Task: estimate the r2SCAN+rVV10 shifted to the HSE06 gap result for Cd(BF4)Br (C2/m).
Answer: zero-frequency electronic refractive index 1.61, clamped-ion dielectric permittivity ε(∞) 2.60, refractive index n (λ = 589 nm) 1.64, birefringence Δn at long wavelengths 0.144, birefringence value (Δn) at λ = 589 nm 0.162 and reciprocal dispersive power 36

Task: estimate the r2SCAN+rVV10 shifted to the HSE06 gap result for tetragonal Rb₂AgBiCl₆ (rubidium silver bismuth chloride) (#87).
Answer: zero-frequency electronic refractive index 1.94, clamped-ion dielectric permittivity ε(∞) 3.75, refractive index n (λ = 589 nm) 2.02, birefringence Δn at long wavelengths 0.021, birefringence value (Δn) at λ = 589 nm 0.028 and reciprocal dispersive power 15